formula	symmetry	case	method	bulk modulus [GPa]
tetragonal Ir2MnMo	P4/mmm, #123	-	MACE-MPA-0 (machine-learned potential)	255
Sc5Co4In	P4/mmm	-	r2SCAN	92
orthorhombic NiRhCr5V	Pmm2, #25	-	PET-OMat-S (machine-learned potential)	211
cubic Be3MgTe4	P-43m, #215	-	PET-OMat-S (machine-learned potential)	48
BaOsF6	R-3m	-	PBEsol	55
Sc2AuIn8	P4/mmm	-	MACE-MPA-0 (machine-learned potential)	61
monoclinic PtIrRu4W2	C2, #5	C2 order	PET-MAD-S 1.6 (machine-learned potential)	271
monoclinic CdSn2PbS4	P2/m, #10	-	PET-OMAD-S (machine-learned potential)	61
Hg2SeTe	R3m	-	r2SCAN	44
monoclinic V2CaBaO7	C2, #5	-	r2SCAN	66
tetragonal CuRb5O2Te	P4/mmm, #123	on the lattice of Cs5CuO2Te	r2SCAN	10
orthorhombic ZrLuSi2	Amm2, #38	-	r2SCAN	122